Simulation summary

Sc-substituted GaSb (F-43m, 3.12% Sc occupancy on the Ga site, 5.5×10²⁰ cm⁻³), periodically arranged neutral impurities, cell dimensions from r2SCAN+rVV10 for the undoped crystal, no spin-orbit interaction
functional: TASK on r2SCAN geometries
remark: not checked against measurements
centroid of the Sc d resonance in the conduction band with respect to the VBM: 1.78 eV
energy above the valence band edge of the bottom of the conduction-band Sc d level: 1.38 eV
upper edge of the Sc d level in the conduction band relative to the VBM: 2.60 eV
occupancy of the Sc d level in the conduction band: 0.0 %
Sc character of the Sc d level in the conduction band: 49 %

the reaction Sc(Me-amd)3(g) + 1/2 Si2H6(g) → ScSi(s) + 3 C2H4(g) + 6 HCN(g) + 6 H2(g), Me-amd: N,N'-dimethylacetamidinate
functional: RPBE//rev-vdW-DF2
remark: this method missed its lab check, putting depositions too far uphill
ΔE<sub>rxn</sub> (electronic): 11.88 eV
Δ<sub>r</sub>G at 200 °C, p<sub>i</sub> = 1 bar for every gas: 1.10 eV
Δ<sub>r</sub>G at 300 °C, p<sub>i</sub> = 1 bar for every gas: -0.79 eV
Δ<sub>r</sub>G at 400 °C, p<sub>i</sub> = 1 bar for every gas: -2.68 eV

α-Al<sub>2</sub>O<sub>3</sub> (R-3c, No. 167), N on the O site adjacent to Zn on the Al site, charge -1, spin 1/2, about C1 symmetry, nucleus: O with 4 Al at 1.85 to 1.99 Å, 2.63 Å from the atom with the most spin
functional: HSE06
¹⁷O HFC principal value A<sub>ii</sub> (lowest in magnitude): -5.57 MHz
¹⁷O HFC principal value A<sub>ii</sub> (second largest in magnitude): -5.60 MHz
largest-magnitude principal value of the ¹⁷O hyperfine tensor: -23.1 MHz
A<sub>iso</sub>^core(¹⁷O): 4.48 MHz

amorphous In-Ga-Zn oxide (In:Ga:Zn = 3:1:1), O atom (bonded to 1 In and 2 Zn; 2.89 Å from the defect) at interstitial H (charge -1; as H on metal; nearest metals In at 1.8 Å, In at 2.0 Å, Ga at 3.2 Å, Zn at 3.3 Å and Ga at 3.5 Å)
functional: HSE06 on r2SCAN geometries
remark: such values missed their lab check; a learned potential made the glass; usually not the lowest form at this charge
¹⁷O quadrupole coupling C_Q (eQV_zz/h): 5.12 MHz